Simulation summary

DFT-PBEsol run on Mn3CoB4 [Pm] finished: volume = 7.9 Å³/atom
PET-OMAD-S (machine-learned potential) run on W3MoTe7Se [Pm] (remark: doubtful: it includes the strain energy of another functional's geometry) finished: energy of mixing from W3MoTe8 and W3MoSe8 in the Pm structure = 14.63 meV/atom
DFT-PBE run on PtSi4 [P4/nbm], neutral antisite Si on the Pt sublattice, in the silicon-rich limit, using a cell of 40 atoms (remark: doubtful) finished: formation energy = 2.64 eV
PBE+D3(BJ) run on Mo2S2SeTe [Pm] (remark: doubtful) finished: electron effective mass = 0.89 m_e
DFT-PBE run on AuNiSb2 [P-3m1] finished: bulk modulus = 93 GPa
DFT-PBEsol run on CdSiCTe [P3m1] finished: volume = 21.6 Å³/atom
DFT-PBE run on YSc7N8 [P2/m], C substituting for N (site 2 of 4), 1 in 16 (remark: doubtful: it includes the strain energy of another functional's geometry) finished: substitution energy = 4.09 eV
DFT-PBEsol run on MoPt2-type VPt2, (001) face, 8.4 Å thick finished: surface energy = 2.63 J/m2